{"compound": "CoTa", "space_group": "Pm-3m", "method": "DFT (r2SCAN)", "maximum local magnetic moment [Bohr magnetons]": 1.69, "magnetic polarization J [T]": 0.74, "absolute DOS spin polarization at E_F [%]": 32, "E(lowest non-FM order) − E(FM) [meV per magnetic atom]": 27}
{"compound": "Li2CrF4", "space_group": "P4/mcc", "method": "r²SCAN+U", "maximum local magnetic moment [Bohr magnetons]": 2.82, "magnetic polarization J [T]": 0.00, "E(lowest non-FM order) − E(FM) [meV per magnetic atom]": -375}